Calculated properties

Q: What does MACE-MPA-0 (machine-learned potential) give for AgBrClNa (space group R3m, No. 160) (biaxially strained by +2% in the (0001) plane)?
A: The energy relative to the unstrained cell is 2.238 meV/atom and the mean in-plane stress, positive in tension is 0.712 GPa.

Task: estimate the PET-OMAD-S+D3(BJ) (machine-learned potential) result for Se2S (space group C2) (-2% biaxial strain in the (001) plane) (remark: doubtful: it relaxed to a cell whose proportions differ from the given one's by over 8%).
Answer: energy relative to the unstrained cell 1.796 meV/atom and mean in-plane stress, positive in tension -0.726 GPa

Task: estimate the revPBE+D3 result for hexagonal Rb3Sb (space group P63/mmc) (-1.5% uniaxial strain along [1-100]).
Answer: energy relative to the unstrained cell 0.467 meV/atom and uniaxial stress, positive in tension -0.215 GPa

Q: What does PBE+D3(BJ) give for BPO4 (space group I222) (+1.5% uniaxial strain along [100])?
A: The energy relative to the unstrained cell is 3.605 meV/atom and the uniaxial stress, positive in tension is 7.042 GPa.